1. orthorhombic NaTiO(AsO4) in Pna21, No. 33: r2SCAN density 3.40 g/cm³, energy above competing phases 31 meV/atom, cohesive energy 5.14 eV/atom
2. trigonal CaCd2Sb2 in P-3m1, No. 164: r2SCAN+rVV10 density 5.94 g/cm³, energy above competing phases -56 meV/atom, cohesive energy 2.67 eV/atom
3. tetragonal KLiTe in P4/nmm, No. 129: r2SCAN density 3.20 g/cm³, energy above competing phases -57 meV/atom, cohesive energy 2.83 eV/atom
4. trigonal NaAgTiF6 in P312, No. 149: r2SCAN+rVV10 density 4.04 g/cm³, energy above competing phases 4 meV/atom, cohesive energy 4.65 eV/atom
5. Pt2Be in Fm-3m: r2SCAN density 16.20 g/cm³, energy above competing phases 43 meV/atom, cohesive energy 5.60 eV/atom, states at Fermi level 0.34 per eV per atom
6. trigonal BaGe2Cl6 in P-3, No. 147: r2SCAN+rVV10 density 3.18 g/cm³, energy above competing phases 68 meV/atom, cohesive energy 3.61 eV/atom
7. GeBr2 in Pnma: r2SCAN density 4.05 g/cm³, energy above competing phases 29 meV/atom, cohesive energy 2.74 eV/atom
8. orthorhombic CsBi2CuS4 in Cmc21, No. 36: r2SCAN+rVV10 density 5.95 g/cm³, energy above competing phases 2 meV/atom, cohesive energy 3.44 eV/atom
9. Ga2SnS5 in Imm2: r2SCAN density 3.62 g/cm³, energy above competing phases 43 meV/atom
10. delafossite AgTaN2: r2SCAN+rVV10 density 9.87 g/cm³, energy above competing phases 223 meV/atom, cohesive energy 5.90 eV/atom
11. hexagonal ordered W0.5Mo0.5Te in P-6, No. 174: r2SCAN+rVV10 density 8.17 g/cm³, energy above competing phases 94 meV/atom, cohesive energy 4.99 eV/atom, states at Fermi level 0.54 per eV per atom
12. tetragonal Cs2CaH4 in I4/mmm, No. 139: r2SCAN+rVV10 density 3.24 g/cm³, energy above competing phases -4 meV/atom, cohesive energy 2.35 eV/atom
13. tetragonal LiBH4 in I-4, No. 82: r2SCAN density 0.72 g/cm³, energy above competing phases 24 meV/atom, cohesive energy 3.20 eV/atom; vs measured: LiBH4 (Pnma): density = 0.666 g/cm³
14. orthorhombic SnI2 in Pnma, No. 62: r2SCAN+rVV10 density 5.18 g/cm³, energy above competing phases 17 meV/atom, cohesive energy 2.63 eV/atom; vs measured: SnI2 (C2/m): density = 5.285 g/cm³, cohesive energy = 2.27 eV per atom (heats of formation)
15. KSr3Mg4Rh2 in Pm: r2SCAN density 3.04 g/cm³, cohesive energy 2.61 eV/atom, states at Fermi level 0.501 per eV per atom
16. monoclinic Li3LaSbP in P2/m, No. 10: r2SCAN density 4.21 g/cm³, energy above competing phases 44 meV/atom, cohesive energy 3.49 eV/atom
17. orthorhombic Nb2BN in Cmcm, No. 63: r2SCAN density 7.92 g/cm³, energy above competing phases 29 meV/atom, cohesive energy 7.00 eV/atom, states at Fermi level 0.25 per eV per atom; vs measured: density = 7.85 g/cm³ (orthorhombic, powder, X-ray density, nitrogen-deficient Nb2BN(1-x), X-ray diffraction)
18. Sr2P in P-3m1: r2SCAN density 2.64 g/cm³, energy above competing phases 50 meV/atom, cohesive energy 3.34 eV/atom, states at Fermi level 0.42 per eV per atom
19. orthorhombic Ba2NiTiO5 in Pmmm, No. 47: r2SCAN+rVV10 density 6.35 g/cm³, energy above competing phases 66 meV/atom, cohesive energy 5.98 eV/atom
20. tetragonal CuInGeSe4 in I-4, No. 82: r2SCAN+rVV10 density 5.52 g/cm³, energy above competing phases -6 meV/atom, cohesive energy 3.54 eV/atom
21. monoclinic Rb2I2ClF3 in Pm, No. 6: r2SCAN+rVV10 density 3.67 g/cm³, energy above competing phases 67 meV/atom, cohesive energy 2.88 eV/atom
22. rock-salt ScBi in Fm-3m, No. 225: r2SCAN density 7.77 g/cm³, cohesive energy 4.00 eV/atom, states at Fermi level 0.15 per eV per atom
23. LaBeSi in P-6m2: LDA density 5.07 g/cm³, states at Fermi level 1.08 per eV per atom
24. monoclinic Ca2TiGeO6 in P21/c, No. 14: r2SCAN density 4.58 g/cm³, energy above competing phases 27 meV/atom, cohesive energy 5.94 eV/atom
25. hexagonal Li2PtN in P6/mmm, No. 191: r2SCAN+rVV10 density 7.70 g/cm³, energy above competing phases 146 meV/atom, cohesive energy 3.91 eV/atom, states at Fermi level 0.22 per eV per atom
26. rhombohedral DyThN2 in R-3m, No. 166: r2SCAN density 10.97 g/cm³, energy above competing phases 30 meV/atom, states at Fermi level 0.26 per eV per atom
27. monoclinic Na2TiSe3 in C2/c, No. 15: r2SCAN+rVV10 density 3.74 g/cm³, cohesive energy 3.85 eV/atom
28. KThSe4 in Pmmm: r2SCAN+rVV10 density 5.43 g/cm³, energy above competing phases 140 meV/atom, cohesive energy 4.34 eV/atom, states at Fermi level 0.11 per eV per atom
29. orthorhombic RhIr2Sn3 in Amm2, No. 38: r2SCAN density 11.83 g/cm³, energy above competing phases 8 meV/atom, cohesive energy 5.24 eV/atom, states at Fermi level 0.20 per eV per atom
30. orthorhombic KBa3Ge4 in Pmm2, No. 25: r2SCAN density 4.69 g/cm³, energy above competing phases 25 meV/atom, cohesive energy 3.40 eV/atom, states at Fermi level 0.37 per eV per atom
31. rhombohedral NiMnPo2O6 in R3, No. 146: r2SCAN+U density 7.88 g/cm³, energy above competing phases 59 meV/atom
32. hexagonal Zr3S2 in P-62m, No. 189: r2SCAN density 5.61 g/cm³, energy above competing phases 253 meV/atom, cohesive energy 5.84 eV/atom, states at Fermi level 0.19 per eV per atom